Computed values

r2SCAN predicts that ScAgGe (space group P-62m, no. 189) has a solar absorptance α_s (opaque) of 49 %, a visible light transmittance of a 10 nm film of 21 %, a hyperbolic window width of 0.00 eV and an average interband ε₂ between 800 and 2500 nm of 23.